Computed values

Task: estimate the DFT (r2SCAN) result for trigonal Li6CeU2N6 (lithium cerium uranium nitride) in P-3.
Answer: magnetization 0.26 T and spin polarization at the Fermi level 100 %

Q: What does DFT (r2SCAN) give for tetragonal NbFeNi14 intermetallic in P4/mmm?
A: The magnetization is 0.71 T and the spin polarization at the Fermi level is -71 %.

Q: What does DFT (r2SCAN) give for hexagonal AmB3F12 in P63/m?
A: The magnetization is 0.34 T.

Task: estimate the DFT (r2SCAN) result for Hf2Am2O7 pyrochlore.
Answer: magnetization 0.93 T

Q: What does DFT (r2SCAN) give for monoclinic Ni2Ba2Sb2N in C2/m?
A: The magnetization is 0.025 T and the spin polarization at the Fermi level is 25 %.

Task: estimate the DFT (r2SCAN) result for Ni5Ru in Cmmm.
Answer: magnetization 0.98 T and spin polarization at the Fermi level -63 %

Task: estimate the DFT (r2SCAN) result for monoclinic TlAg2PbF8 (thallium silver lead fluoride) in P2/m.
Answer: magnetization 0.066 T and spin polarization at the Fermi level -100 %

Q: What does DFT (r2SCAN) give for tetragonal MoPt12Ga3 intermetallic in P4/mmm?
A: The magnetization is 0.035 T and the spin polarization at the Fermi level is 6 %.

Q: What does DFT (r2SCAN) give for Hf2ZrCu9 in R-3m?
A: The magnetization is 0.067 T and the spin polarization at the Fermi level is -9 %.

Task: estimate the DFT (r2SCAN) result for monoclinic Fe2Pd8In intermetallic in C2/m.
Answer: magnetization 0.59 T and spin polarization at the Fermi level -44 %

Q: What does DFT (r2SCAN) give for Fe9ZnGe2 in I4/mmm?
A: The magnetization is 1.84 T and the spin polarization at the Fermi level is -26 %.

Q: What does DFT (r2SCAN) give for tetragonal MoPd12Al3 intermetallic in P4/mmm?
A: The magnetization is 0.028 T and the spin polarization at the Fermi level is 15 %.

Q: What does r²SCAN+rVV10 give for monoclinic RbLiUSe3 (rubidium lithium uranium selenide) in P21/m?
A: The magnetization is 0.13 T and the spin polarization at the Fermi level is 100 %.

Q: What does DFT (r2SCAN) give for U3Hf2ZrN6 in C2/m?
A: The magnetization is 0.48 T and the spin polarization at the Fermi level is 5 %.

Task: estimate the DFT (r2SCAN) result for cubic Sr6Mg2N (strontium magnesium nitride) in Fm-3m.
Answer: magnetization 0.042 T and spin polarization at the Fermi level 10 %

Q: What does r²SCAN+rVV10 give for monoclinic Rb3Sc2UTe6 (rubidium scandium uranium telluride) in C2/m?
A: The magnetization is 0.082 T.

Task: estimate the r²SCAN+rVV10 result for orthorhombic BaPu2Se4 (barium plutonium selenide) in Cmcm.
Answer: magnetization 0.27 T

Q: What does DFT (r2SCAN) give for orthorhombic Ba8Mg2In intermetallic in Immm?
A: The magnetization is 0.075 T and the spin polarization at the Fermi level is 4 %.

Q: What does r²SCAN+rVV10 give for triclinic ReBr2Cl3 in P-1?
A: The magnetization is 0.15 T and the spin polarization at the Fermi level is 100 %.

Task: estimate the DFT (r2SCAN) result for cubic V3Fe2N (vanadium iron nitride) in P4132.
Answer: magnetization 0.83 T and spin polarization at the Fermi level 18 %

Task: estimate the r²SCAN+rVV10 result for tetragonal Ce4GePo3 in I4/mmm.
Answer: magnetization 0.20 T and spin polarization at the Fermi level 47 %

Q: What does DFT (r2SCAN) give for tetragonal LiGdCl4 (lithium gadolinium chloride) in I41/a?
A: The magnetization is 0.59 T.

Task: estimate the r²SCAN+U result for triclinic NiCa2Te4O10Cl2 in P-1.
Answer: magnetization 0.074 T

Q: What does DFT (r2SCAN) give for Ba12Ag6Zn in Im-3?
A: The magnetization is 0.032 T and the spin polarization at the Fermi level is -1 %.

Q: What does r²SCAN+U give for trigonal Sn2Fe10NiBa2O22 in P-3m1?
A: The magnetization is 0.32 T.

Task: estimate the DFT (r2SCAN) result for GaPuF6 in R-3m.
Answer: magnetization 0.40 T

Q: What does DFT (r2SCAN) give for tetragonal La5Ni2Al intermetallic in I4/mcm?
A: The magnetization is 0.018 T.

Task: estimate the DFT (r2SCAN) result for Ba4GaGe3 in Pmm2.
Answer: magnetization 0.025 T and spin polarization at the Fermi level -34 %

Q: What does r²SCAN+rVV10 give for tetragonal NiInTe2 (nickel indium telluride) in I-42d?
A: The magnetization is 0.064 T and the spin polarization at the Fermi level is -35 %.

Q: What does r²SCAN+U give for orthorhombic CsCeCrO4 (cesium cerium chromium oxide) in Imma?
A: The magnetization is 0.31 T.

Task: estimate the DFT (r2SCAN) result for EuMg2FeH8 in P-3m1.
Answer: magnetization 0.74 T and spin polarization at the Fermi level 99 %

Task: estimate the DFT (r2SCAN) result for tetragonal Mn3GeC in I4/mcm.
Answer: magnetization 0.21 T and spin polarization at the Fermi level 30 %